Formula & Space group & Functional & Result \\
\hline
Sr2Pt3AgGe4 & P-4m2 & r²SCAN & mean Bader basin volume V_Bader of Sr 17.9 Å³; mean Bader basin volume V_Bader of Pt 24.9 Å³; mean Bader basin volume V_Bader of Ag 19.8 Å³; mean Bader basin volume V_Bader of Ge 17.6 Å³ \\
Y3AgSiS7 & P63 & r²SCAN & mean Bader basin volume V_Bader of Ag 17.1 Å³; mean Bader basin volume V_Bader of Y 14.7 Å³; mean Bader basin volume V_Bader of Si 5.3 Å³; mean Bader basin volume V_Bader of S 25.9 Å³ \\
InNbTeO5(TeO3) & No. 29 & r²SCAN & mean Bader basin volume V_Bader of In 11.7 Å³; mean Bader basin volume V_Bader of Nb 9.2 Å³; mean Bader basin volume V_Bader of Te 16.5 Å³; mean Bader basin volume V_Bader of O 13.4 Å³ \\
Ag3GeF8 & No. 21 & r²SCAN & mean Bader basin volume V_Bader of Ag 19.9 Å³; mean Bader basin volume V_Bader of Ge 5.5 Å³; mean Bader basin volume V_Bader of F 15.0 Å³ \\